Simulation summary

compound & symmetry & theory & remark & total magnetic moment per atom [μB per atom] \\
\hline
Co4Eu2GeP3 & P4mm & r2SCAN & the magnetic order is undecided & 0.31 \\